Task: estimate the r2SCAN+U result for CaFeTeO₆ in P312.
Answer: magnetic moment 0.44 μB per atom